With DFT-LDA, we obtain for a (1 1 0)-oriented surface of half-Heusler CePtBi (film 9.6 angstroms in thickness) an electronic DOS in a window of about ±0.2 eV centered on the Fermi energy of 3.257 states/eV per atom, a spin polarisation in the vicinity of the Fermi level of 80.62 % and a maximum spin magnetic moment on a single atom of 0.799 Bohr magnetons.
With r2SCAN+SOC, we obtain for a neutral Zn-on-Pt antisite in PtCu3Zn4 in Pmma (32-atom cell, from the pure elements) (remark: doubtful: it includes the strain energy of another functional's geometry) a defect formation energy of 1.13 eV.
With DFT (PBEsol), we obtain for the Ag-In-Pb compound Ag2In9Pb in No. 8 (close dopant pair) (remark: doubtful: the k-mesh, or the interpolation on it, may be too coarse) a binding energy Eb of the defect pair (negative for attraction) of 0.001 eV.
Calculations on ScRhGe in Pnma with PBEsol+DMFT yield a highest long-lived on-site d-electron moment in the paramagnetic (PM) phase of 0.043 Bohr magnetons and a maximum instantaneous local moment of a d shell of 1.193 Bohr magnetons.
With r2SCAN+SOC, we obtain for the (100) surface of V6Mo in C2/m (13.3 Å film) an electronic DOS in a window of about ±0.2 eV centered on the Fermi energy of 1.375 states/eV per atom.
With DFT (PBEsol), we obtain for Al substituting for Pb in AuCu3-type UPb3 in Pm-3m (1 in 24) (remark: not the ground state) a lattice parameter a of 4.720 angstrom, a mean distance between the dopant and its 12 nearest neighbours of 3.284 angstrom and a change in cell volume per atom of -1.122 %.
With r2SCAN meta-GGA, we obtain for Ce_Ba in K2NiF4-type Ba2ZrO4 (substituted fraction x = 1/10) (remark: doubtful: the moment doesn't fit the electron count, so bands are partly filled on this k-mesh) a net spin magnetization integrated over the cell of 1.111 Bohr magnetons and a maximum spin magnetic moment on a single atom of 0.991 Bohr magnetons.
Calculations on a (0 1 0)-oriented surface of Hf-Nb compound HfNb11 in No. 65 (film 20.9 angstroms in thickness) with DFT (PBEsol) yield an electronic DOS in a window of about ±0.2 eV centered on the Fermi energy of 1.457 states/eV per atom.